First-principles data

Crystal & Space group & Theory & Remark & Result \\
\hline
Li$_2$LaBiTe$_4$ & P2/m & HSE06 & - & lowest optical-branch frequency at the BZ center (negative for an imaginary mode) -31.09 cm-1 \\
CdMg$_3$O$_4$ & R-3m & HSE06 & - & volume 10.2 A^3/atom \\
BeCd$_3$Se$_2$Te$_2$ & C2 & PBEsol & - & ΔH$_f$ -0.48 eV atom⁻¹ \\
ScGaN2 & Pmn21 & PBEsol & - & volume 12.7 A^3/atom \\
MgCd$_3$S$_2$Te$_2$ & Fmm2 & MACE-MPA-0+D3(BJ) (machine-learned potential) & - & bulk modulus K 48 GPa \\
La$_2$Pd$_2$ZnHgGa$_4$ & C222 & PET-OMat-S (machine-learned potential) & doubtful: the cell and its end members may not have kept one structure & mixing energy relative to LaPdZnGa$_2$ and LaPdHgGa$_2$ in the I-4m2 structure -3.455 meV atom⁻¹ \\
RbAuO$_2$ & Cmcm & r2SCAN & - & ΔH$_f$ -0.89 eV atom⁻¹ \\
LaTi2Si4 & I4/mmm & PBEsol & - & electronic DOS in a window of about ±0.2 eV centered on the Fermi energy 0.447 states/eV per atom \\